| Formula | Symmetry | Method | Result |
|---|---|---|---|
| C₆H₁₄N₄O₆Zn | P1̄ | r²SCAN+rVV10 shifted to the HSE06 gap | refractive index at long wavelengths 1.59; electronic permittivity 2.53; refractive index at 589 nm 1.61; birefringence at long wavelengths 0.143; birefringence at 589 nm 0.149; Abbe number 55 |
| TlNiAsO4 | R-3 | r²SCAN+U shifted to the HSE06 gap | refractive index at long wavelengths 1.93; electronic permittivity 3.73; refractive index at 589 nm 1.98; birefringence at long wavelengths 0.001; birefringence at 589 nm 0.002; Abbe number 26 |
| LaInPo2 | Amm2 | r²SCAN shifted to the HSE06 gap with spin–orbit coupling | refractive index at long wavelengths 5.32; electronic permittivity 28.3; refractive index at 589 nm 3.33; birefringence at long wavelengths 2.099; birefringence at 589 nm 1.779; onset of direct absorption at 1 per μm 0.31 eV |
| RbPt₂O₃ | R3̄m | r²SCAN shifted to the HSE06 gap with spin–orbit coupling | refractive index at long wavelengths 2.27; electronic permittivity 5.16; refractive index at 589 nm 2.45; birefringence at long wavelengths 0.444; birefringence at 589 nm 0.611; onset of direct absorption at 1 per μm 2.36 eV |